First-principles data

## tetragonal CaFe<sub>4</sub>B<sub>4</sub> (space group P4<sub>2</sub>/n), (1 2 0) face
r²SCAN results
surface energy: 2.13 J/m²

## orthorhombic Na<sub>2</sub>PdS<sub>2</sub> (space group Cmc2<sub>1</sub>), (0 1 1) face
r2SCAN+rVV10 results
remark: may be polar
surface energy: 0.66 J/m²

## cubic Y<sub>3</sub>PbC (space group Pm-3m), (3 1 0) face
r²SCAN results
surface energy: 1.28 J/m²

## orthorhombic Mo<sub>4</sub>N<sub>3</sub> (space group Imm2), (0 0 1) face
r²SCAN results
surface energy: 2.52 J/m²

## orthorhombic ScNi<sub>4</sub>Si (space group Cmmm), (0 4 1) face, no spin
r²SCAN results
surface energy: 2.14 J/m²

## orthorhombic rhodium germanide (space group Pnma), (1 1 1) face
r²SCAN results
surface energy: 1.56 J/m²

## monoclinic SiI<sub>2</sub>Br (space group C2/m), (1 1 -2) face
r2SCAN+rVV10 results
surface energy: 0.11 J/m²

## Ba3CaO4 (space group Amm2), (011) surface
r²SCAN results
remark: may be polar
surface energy: 0.47 J/m²

## triclinic Ge<sub>5</sub>Si<sub>11</sub> (space group P1), (0 1 -1) face
r²SCAN results
surface energy: 1.35 J/m²

## Zr4Zn2O (space group Pbam), (021) surface
r²SCAN results
surface energy: 1.03 J/m²

## tetragonal Hf<sub>2</sub>TiN<sub>3</sub> (space group I4/mmm), (0 0 1) face
r²SCAN results
surface energy: 1.28 J/m²

## cubic Cs<sub>2</sub>TlAgF<sub>6</sub> (space group Fm-3m), (1 1 0) face
r2SCAN+rVV10 results
surface energy: 0.45 J/m²

## SnGe3Te4 (space group Pm-3m), (110) surface
r2SCAN+rVV10 results
surface energy: 0.41 J/m²

## trigonal LaCrTeO<sub>6</sub> (space group P-31c), (10-10) face
r²SCAN results
surface energy: 1.29 J/m²

## Nowotny–Juza LiMgAs, (3 3 1) face
r²SCAN results
surface energy: 0.73 J/m²

## V4Zn5 (space group I4/mmm), (301) surface
r²SCAN results
surface energy: 1.82 J/m²

## monoclinic SiTeS (space group C2/m), (0 0 1) face
r²SCAN results
surface energy: 0.04 J/m²

## orthorhombic Sr<sub>3</sub>Fe<sub>2</sub>O<sub>7</sub> (space group Cmcm), (0 1 0) face
r²SCAN results
surface energy: 0.64 J/m²

## SrBi6V4O20 (space group P-1), (-211) surface
r²SCAN results
remark: perhaps lowered by a distortion
surface energy: 0.48 J/m²

## cubic Dy<sub>2</sub>Mo<sub>2</sub>O<sub>7</sub> (space group Fd-3m), (3 3 1) face
r²SCAN results
surface energy: 1.41 J/m²

## tetragonal Cu<sub>3</sub>Ag (space group P4/nmm), (0 0 1) face
r²SCAN results
surface energy: 0.98 J/m²

## trigonal LaIr<sub>2</sub>O<sub>6</sub> (space group P-31m), (2-1-12) face
r²SCAN results
surface energy: 1.21 J/m²

## triclinic diphosphorus tetrachloride (space group P-1), (1 1 0) face
r2SCAN+rVV10 results
surface energy: 0.10 J/m²

## Ca2NdFeO6 (space group Pc), (001) surface
r²SCAN results
remark: may be polar
surface energy: 1.21 J/m²

## LiAlTiO4 (space group P4322), (211) surface
r²SCAN results
surface energy: 1.50 J/m²

## monoclinic SiSeS (space group P2<sub>1</sub>/c), (1 0 0) face
r2SCAN+rVV10 results
surface energy: 0.12 J/m²

## hillite Ca<sub>2</sub>Zn(PO<sub>4</sub>)<sub>2</sub>·2H<sub>2</sub>O, (0 0 1) face
r2SCAN+rVV10 results
surface energy: 0.56 J/m²

## rhombohedral LiYS<sub>2</sub> (space group R-3m), (0001) face
r2SCAN+rVV10 results
surface energy: 0.50 J/m²

## MnFeB (space group C2/m), (011) surface
r²SCAN results
surface energy: 2.44 J/m²

## orthorhombic Hf<sub>3</sub>Mn<sub>2</sub>Ga<sub>6</sub> (space group Pmmn), (0 1 0) face
r²SCAN results
surface energy: 1.61 J/m²

## corundum-type indium(III) oxide (space group R-3c), (0001) face
r²SCAN results
surface energy: 1.36 J/m²

## orthorhombic Ti<sub>3</sub>SnO<sub>8</sub> (space group Cmmm), (0 1 0) face
r2SCAN+U+rVV10 results
surface energy: 1.02 J/m²